First-principles data

free-standing wz-AlN(0001) (bulk space group P6_3mc, thickness of 7 cation layers) (2×2 slab, 3 OH⁻ on the positive face and 3 H⁺ on the negative face, 1 Ga on the Al sublattice per 33 Å² cell, in the outermost cation layer next to the H⁺-covered face) was studied in r2SCAN+rVV10 (remark: not checked against measurements), where its mean effective coordination number of Ga equals 4.0, its mean bond length of Ga equals 1.931 Å, its mean Bader charge of Ga equals 1.62 e and its mean change in the bond vectors far from the dopants equals 0.00 Å.